[HSE06 hybrid DFT] K3VO8 (space group I-42m), W substituting for V, 1 in 4: calculated highest occupied to lowest unoccupied eigenvalue gap = 0.980 eV, total magnetic moment per cell = 1 μ_B, largest atomic spin magnetic moment = 0.913 μ_B
[DD-RSH-CAM] WO3 (space group No. 113), Ir substituting for W, 1 out of 8: calculated highest occupied to lowest unoccupied eigenvalue gap = 2.002 eV, total magnetic moment per cell = 3 μ_B, largest atomic spin magnetic moment = 1.152 μ_B
[AM05] Zn2Sn2AsSb3 (space group No. 5): calculated highest occupied to lowest unoccupied eigenvalue gap = 0.043 eV
[optB88-vdW] C54 RuAl2, P substituting for Ru, 1 out of 8: calculated highest occupied to lowest unoccupied eigenvalue gap = 0.000 eV
[DFT (PBEsol)] Rb2ScInCl6 (space group No. 148), neutral H in an interstitial position, 30-atom supercell: calculated highest occupied to lowest unoccupied eigenvalue gap = 0.688 eV
[r2SCAN+D3(BJ)] HfSn3Se8 (space group P-1), S substituting for Se (site 1 of 4), 1 in 16: calculated highest occupied to lowest unoccupied eigenvalue gap = 0.000 eV
[HSE06 hybrid DFT] Cd10SSe5Te4 (space group No. 1), As substituting for Te (site 1 of 4), 1 out of 8: calculated highest occupied to lowest unoccupied eigenvalue gap = 0.000 eV
[DFT-LDA] tetragonal Na3SbS4 (space group No. 114), neutral H in an interstitial position, 32-atom supercell: calculated highest occupied to lowest unoccupied eigenvalue gap = 0.000 eV
[mBEEF] Ga5AlAs2Sb4 (space group No. 6), Sn substituting for Al, 1 out of 4: calculated highest occupied to lowest unoccupied eigenvalue gap = 0.000 eV
[M08-HX] Cs2NaUCl6 (space group Fm-3m), Br substituting for Cl, 1 in 18 (remark: doubtful): calculated highest occupied to lowest unoccupied eigenvalue gap = 4.520 eV
[HSE06 hybrid DFT] Sn2Ge9Si (space group P3m1), Sb substituting for Ge (site 7 of 9), 1 in 36: calculated highest occupied to lowest unoccupied eigenvalue gap = 0.000 eV
[r2SCAN meta-GGA] Mg6CdZnS8 (space group P4/mmm), Bi substituting for S (next to 6 Mg), 1 in 16: calculated highest occupied to lowest unoccupied eigenvalue gap = 0.000 eV